Simulation summary

PdAu3In3Sn3 in P3m1, #156, neutral Sn(Au) center (next to 1 Au, 1 In and 6 Sn), 30 atoms/cell; DFT-r2SCAN; average nearest-neighbor outward relaxation at the defect site: 0.136 angstrom; largest displacement of a host atom: 0.206 angstrom
MgZr2Au3(110) surface in P4/mmm, #123, 8.7 Å thin film; DFT-PBEsol; vacuum work function: 3.99 eV
MgCN2, thin film exposing the (11-20) face, ~8 Å thick, outermost Mg replaced by Cd; HISS+SOC; calculated smallest direct gap: 4.444 eV
CaTi2O4 in Cmcm, #63; PBEsol+DMFT; largest screened d-shell local moment in the paramagnetic phase: 0.224 Bohr magnetons; instantaneous d-shell moment (maximum over sites): 1.335 Bohr magnetons
VSnS4(001) surface in P21/c, #14, 12.4 Å thin film; vdW-DF-cx; vacuum work function: 4.84 eV
SnAs, thin film exposing the (100) face, roughly 8 angstroms thick; DFT-PBEsol; calculated VBM–CBM gap: 0.00 eV
AuAg5 in Pm, #6; DFT-PBEsol; D(E) averaged from about 0.4 eV below to about 0.4 eV above EF: 0.295 states/eV per atom
Cd4Zn3S5Te2 in R3m, #160, neutral Te(Cd) center (site 2 of 4), 42 atoms/cell; PBE0; calculated widest DOS gap near the Fermi level EF: 1.337 eV; calculated energy gap between occupied and unoccupied states: 1.337 eV